Computed values

AuInSe2 (R-3m)
functional: PET-OMat-S (machine-learned potential)
lowest zone-centre optic mode frequency (negative when imaginary): 50.91 cm-1

ordered RbNaSe0.5Te0.5 (P4mm)
functional: r²SCAN
lowest zone-centre optic mode frequency (negative when imaginary): 53.50 cm-1
⟨ε_∞⟩: 3.710
zero-frequency electronic refractive index (directional average): 1.926
optical anisotropy Δn (n_e − n_o): -0.012

CsHO (Cmc21), -3% (001) biaxial strain
functional: MACE-MPA-0 (machine-learned potential)
lowest zone-centre optic mode frequency (negative when imaginary): 52.35 cm-1

ordered Sr0.5Ca0.5IrFeSn2 (C222)
functional: GGA-PBEsol
remark: not the ground state
lowest zone-centre optic mode frequency (negative when imaginary): -39.34 cm-1

Co3PdC (Pm-3m)
functional: HSE
lowest zone-centre optic mode frequency (negative when imaginary): 160.7 cm-1

La2PdCuGe2 (P-6m2)
functional: HISS
lowest zone-centre optic mode frequency (negative when imaginary): 47.97 cm-1

ZrIrCu (Cmcm), at 5 GPa
functional: SevenNet-0 (machine-learned potential)
lowest zone-centre optic mode frequency (negative when imaginary): 50.49 cm-1

RbAuSeS2 (C2/c)
functional: GGA-PBEsol
lowest zone-centre optic mode frequency (negative when imaginary): 22.57 cm-1
⟨ε_∞⟩: 6.706
zero-frequency electronic refractive index (directional average): 2.590

Ni2SiO4 (Fd-3m), +3% biaxial strain in the (111) plane
functional: rigid-ion Morse (force field)
lowest zone-centre optic mode frequency (negative when imaginary): 136.1 cm-1

AuSnSb (P3m1), at 3 GPa
functional: HSE
lowest zone-centre optic mode frequency (negative when imaginary): 97.68 cm-1

ordered Ba0.5Sr1.5Zn (P4mm), -1% [001] uniaxial strain
functional: r²SCAN
lowest zone-centre optic mode frequency (negative when imaginary): 30.85 cm-1

TiAuZn2 (Fm-3m)
functional: MACE-MPA-0 (machine-learned potential)
lowest zone-centre optic mode frequency (negative when imaginary): 113.5 cm-1

CoB (Cmcm), shear strain of +2.25% between the [010] and [100] directions
functional: MACE-MPA-0 (machine-learned potential)
lowest zone-centre optic mode frequency (negative when imaginary): 193.9 cm-1

LaTiN2 (R-3m)
functional: r²SCAN
lowest zone-centre optic mode frequency (negative when imaginary): 108.6 cm-1
phonon resistivity ρ_ph perpendicular to c at room temperature: 30.92 μΩ cm
300 K lattice-scattering resistivity along c: 33.74 μΩ cm
e-ph coupling constant: 0.747
conduction-electron mean free path at room temperature: 4.127 nm

VAu (Pmma)
functional: r²SCAN
lowest zone-centre optic mode frequency (negative when imaginary): 76.13 cm-1

GaSnSe3 (P-31m), -0.75% (0001) biaxial strain
functional: rVV10
lowest zone-centre optic mode frequency (negative when imaginary): 27.57 cm-1

BaSnS3 (C2/m)
functional: r²SCAN
lowest zone-centre optic mode frequency (negative when imaginary): 44.72 cm-1

SnTiO3 (P21/m)
functional: rVV10
lowest zone-centre optic mode frequency (negative when imaginary): 49.30 cm-1

tiemannite (HgSe), -3% (111) biaxial strain
functional: r²SCAN
lowest zone-centre optic mode frequency (negative when imaginary): 121.9 cm-1

MgIrAgAl (F-43m)
functional: r²SCAN
lowest zone-centre optic mode frequency (negative when imaginary): 114.9 cm-1
e-ph coupling constant: 0.268
conduction-electron mean free path at room temperature: 19.23 nm

GaAl2As3 (Cmc21)
functional: r²SCAN
lowest zone-centre optic mode frequency (negative when imaginary): 63.53 cm-1
average κ_L at room temperature: 36.63 W/m-K
isotopically pure lattice thermal conductivity κ_pure at room temperature, averaged over x, y and z: 37.08 W/m-K

ordered Cd0.25Hg0.5Zn0.25Te0.25S0.75 (Amm2), shear strain of +2.25% between the [010] and [001] directions
functional: Stillinger-Weber (force field)
lowest zone-centre optic mode frequency (negative when imaginary): 60.16 cm-1

PtAu2 (C2/m), -1.2% [100] uniaxial strain
functional: GGA-PBEsol
lowest zone-centre optic mode frequency (negative when imaginary): 78.93 cm-1

Ca2PH (P-3m1)
functional: HSE
lowest zone-centre optic mode frequency (negative when imaginary): -472.3 cm-1